Simulation summary

N12-SX predicts that ordered MgSn0.5Si0.5P2 (I-4, no. 82) has a calculated minimum direct band gap of 2.507 eV.